Calculated properties

Crystal	Case	Theory	Remark	Transition level above valence band of Si (+2/+1) [eV]
a Si vacancy near the interface of HfO2 on Si(001)	3.1 Å into the Si from interface 1, the upper (001) face of Si against HfO2, at a site bonded to 4 Si	DFT-r2SCAN	one site in one model; includes a wider rearrangement of the stack; the carrier is trapped on other atoms nearby; not converged with the cell's size; the same calculation in HSE06 missed its lab check	0.38